Calculated properties

[r2SCAN+U] SrMoSbO₆ in P3̄1c, trigonal: volume per atom = 14.4 Å3/atom